DFT results

orthorhombic CaCoPt₄AuSn (Pmmn) / DFT (r2SCAN) / mass density: 14.76 g/cm^3 / E_hull (compound itself excluded from the hull): 142 meV/atom / energy of cohesion: 4.96 eV atom⁻¹ / DOS at the Fermi level: 0.34 per eV per atom
PbTeO4 (C2/c) / r2SCAN+rVV10 / mass density: 8.34 g/cm^3 / E_hull (compound itself excluded from the hull): -49 meV/atom / energy of cohesion: 4.10 eV atom⁻¹
tetragonal Ac₂PoO₂ (I4/mmm) / DFT (r2SCAN) / mass density: 9.05 g/cm^3 / E_hull (compound itself excluded from the hull): -251 meV/atom / energy of cohesion: 6.17 eV atom⁻¹
cubic Pb₇BiTe₈ (Fm-3m), nonmagnetic calculation / r2SCAN+rVV10 / mass density: 8.17 g/cm^3 / energy of cohesion: 3.18 eV atom⁻¹ / DOS at the Fermi level: 0.335 per eV per atom
beta-AuSe (C2/m) / r2SCAN+rVV10 / mass density: 9.74 g/cm^3 / E_hull (compound itself excluded from the hull): -57 meV/atom / energy of cohesion: 3.31 eV atom⁻¹
monoclinic Pb₄Pt₃Sn₅O₂₄ (P2) / r2SCAN+rVV10 / mass density: 8.96 g/cm^3 / E_hull (compound itself excluded from the hull): 45 meV/atom / energy of cohesion: 4.54 eV atom⁻¹
monoclinic AlBO₃ (C2/c) / r2SCAN+rVV10 / mass density: 3.83 g/cm^3 / E_hull (compound itself excluded from the hull): 51 meV/atom / energy of cohesion: 6.66 eV atom⁻¹
monoclinic Hf₈C₃N₄ (C2/m) / DFT (r2SCAN) / mass density: 13.22 g/cm^3 / E_hull (compound itself excluded from the hull): 23 meV/atom / energy of cohesion: 7.75 eV atom⁻¹ / DOS at the Fermi level: 0.18 per eV per atom
Hf12ZrN7 (R-3) / DFT (r2SCAN) / mass density: 12.79 g/cm^3 / E_hull (compound itself excluded from the hull): 94 meV/atom / energy of cohesion: 7.11 eV atom⁻¹ / DOS at the Fermi level: 0.58 per eV per atom
L10 PtZn (P4/mmm) / DFT (PBEsol) / mass density: 15.50 g/cm^3 / E_hull (compound itself excluded from the hull): -86 meV/atom / DOS at the Fermi level: 0.22 per eV per atom
monoclinic Be₂GaGe₂N₅ (P2₁) / DFT (r2SCAN) / mass density: 5.23 g/cm^3 / E_hull (compound itself excluded from the hull): 18 meV/atom / energy of cohesion: 4.94 eV atom⁻¹
hexagonal Sr₂Mg₂CuAs₃ (P6₃/mmc) / r2SCAN+rVV10 / mass density: 4.50 g/cm^3 / E_hull (compound itself excluded from the hull): 8 meV/atom / energy of cohesion: 3.68 eV atom⁻¹